Task: estimate the HSE06 result for a two-dimensional crystal of ScTeCl (+3.6% uniaxial strain in its plane, at right angles to a shortest lattice vector).
Answer: electron affinity 4.47 eV

Q: What does PBE+D3(BJ)+SOC give for a two-dimensional crystal of InS (+1.2% uniaxial strain along a shortest lattice vector)?
A: The electron affinity is 4.39 eV.